Simulation summary

## monoclinic zirconium(IV) oxide [P2_1/c], Sr_Zr center, M_tot = 1 μ_B at q = -1, M_tot = 0 μ_B at q = -2
HSE06 results
remark: one charge is never the lowest (negative U); such values missed their lab check
effective phonon energy (charge -1, along the -1/-2 configuration coordinate): 34 meV
relaxation energy (charge -2, from the geometry of charge -1): 1.67 eV
Huang Rhys factor (charge -2, from the geometry of charge -1): 43
effective phonon energy (charge -2, along the -1/-2 configuration coordinate): 35 meV
emission width at 0 K (electron capture at charge -1): 0.67 eV